First-principles data

DFT (LDA) predicts that tetragonal Ru₂RhAl₃ (P4/mmm) has a mean density of states in a window of roughly ±0.2 eV centred on EF of 0.645 states/eV per atom.
HISS predicts that monoclinic Hf₂RuSi₂ (010) (C2/m) (8.0 Å film) has a mean density of states in a window of roughly ±0.2 eV centred on EF of 0.459 states/eV per atom.